[DFT-LDA] B32 LiGa (remark: doubtful): density of states within about 0.2 eV of the Fermi energy = 0.111 states/eV per atom
[DFT (PBE)] Sc3V3Tl2C2 in P-4m2, #115: density of states within about 0.2 eV of the Fermi energy = 0.557 states/eV per atom, electron spin polarization in an energy window around EF = -6.58 %, largest local spin magnetic moment μ_spin = 1.073 μ_B
[DFT (PBE)] Be5Zn in P6/mmm: density of states within about 0.2 eV of the Fermi energy = 0.187 states/eV per atom, Voigt–Reuss–Hill shear modulus = 95.79 GPa, VRH Young's modulus = 221.7 GPa, single-crystal elastic constant C11 = 223.7 GPa, single-crystal elastic constant C12 = 71.14 GPa, single-crystal elastic constant C13 = 24.90 GPa
[DFT (PBEsol)] WRu6 in I4/mmm, #139: density of states within about 0.2 eV of the Fermi energy = 1.038 states/eV per atom
[DFT (PBE)] hcp Au, -0.8% biaxial strain in the (11-20) plane: density of states within about 0.2 eV of the Fermi energy = 0.317 states/eV per atom, mean carrier speed at the Fermi energy = 12.26 10⁵ m/s, ⟨σ∥⟩ (tension positive) = -0.228 GPa
[DFT-LDA] HfTiN in Cmmm, #65, -3% uniaxial strain along [010]: density of states within about 0.2 eV of the Fermi energy = 0.464 states/eV per atom
[r2SCAN+rVV10] SrZrPt2Bi2 in R3m, #160: density of states within about 0.2 eV of the Fermi energy = 0.106 states/eV per atom
[DFT (PBE)] CrAlB3 in Cm, #8, -2% biaxial strain in the (001) plane (remark: doubtful): density of states within about 0.2 eV of the Fermi energy = 0.169 states/eV per atom
[vdW-DF-cx] TaNb3C2N2 in I4/mmm, -1.5% biaxial strain in the (001) plane, other dimensions held: density of states within about 0.2 eV of the Fermi energy = 0.401 states/eV per atom
[RPBE] antiperovskite Co3GaN: density of states within about 0.2 eV of the Fermi energy = 0.561 states/eV per atom, electron spin polarization in an energy window around EF = -39.04 %, largest local spin magnetic moment μ_spin = 0.974 μ_B
[DFT (PBEsol)] MnFeNi2 in Pmmm, #47 (remark: not the ground state): density of states within about 0.2 eV of the Fermi energy = 1.258 states/eV per atom, mean carrier speed at the Fermi energy = 2.236 10⁵ m/s, electron spin polarization in an energy window around EF = 39.14 %, largest local spin magnetic moment μ_spin = 2.280 μ_B
[DFT (PBE)] PtAuAg2Zn4 in Pmmm: density of states within about 0.2 eV of the Fermi energy = 0.282 states/eV per atom
[PBEsol+SOC] half-Heusler MgCuBi: density of states within about 0.2 eV of the Fermi energy = 0.180 states/eV per atom, mean carrier speed at the Fermi energy = 7.186 10⁵ m/s, Voigt–Reuss–Hill shear modulus = 29.48 GPa, VRH Young's modulus = 76.28 GPa, single-crystal elastic constant C11 = 95.26 GPa, single-crystal elastic constant C12 = 44.81 GPa
[DFT (PBE)] Ta2SiGe3 in Amm2, #38, on the lattice of W2SiGe3: density of states within about 0.2 eV of the Fermi energy = 0.268 states/eV per atom
[vdW-DF-cx] HfTiC2 in R-3m, #166, -2.25% biaxial strain in the (0001) plane, other dimensions held: density of states within about 0.2 eV of the Fermi energy = 0.146 states/eV per atom
[LAK] ZnAl in R-3m, #166: density of states within about 0.2 eV of the Fermi energy = 0.281 states/eV per atom, mean carrier speed at the Fermi energy = 15.65 10⁵ m/s